formula & symmetry & case & functional & result \\
\hline
ScPd₁₄Zn & P4/mmm & neutral Zn on the Pd site (site 3 of 5), supercell size: 32 atoms & r2SCAN+SOC & average DOS within approximately ±0.4 eV of the Fermi level 0.957 states/eV per atom \\
Ba₁₂AlZn₂ & I4/m & - & r2SCAN+SOC & average DOS within approximately ±0.4 eV of the Fermi level 1.091 states/eV per atom \\
alpha-tungsten diphosphide & - & Nb on the W site, 1 in every 12 substituted & hybrid DFT (HSE06) & ΔE_sub -0.99 eV \\
chi-Fe₅C₂ & - & - & hybrid DFT (HSE06) & average DOS within approximately ±0.4 eV of the Fermi level 0.273 states/eV per atom; spin polarization near the Fermi level -19.35 %; largest on-site spin moment 2.741 μ_B \\